Task: estimate the GFN1-xTB (tight binding) result for InGaAlP3 (C2221).
Answer: atomic volume 23.1 Å^3/atom

Q: What does mBJ give for yttrium scandium aluminum nitride (YScAlN3) (No. 44) (remark: doubtful)?
A: The conduction-band effective mass is 0.40 mₑ.

Q: What does GGA-PBEsol give for BaMoO8P2 (No. 164)?
A: The ρ_calc is 4.040 g/cm³, the mean NN distance is 1.686 angstrom, the a is 5.209 angstrom, the unit-cell parameter c is 7.404 angstrom and the mean distance between the molybdenum site and the 6 closest atoms is 1.987 angstrom.

Q: What does PET-OMAD-S (machine-learned potential) give for HgSSeZn (No. 160) (-1.2% uniaxial strain along [0001])?
A: The lowest zone-center optical phonon frequency (negative if imaginary) is 32.21 cm⁻¹.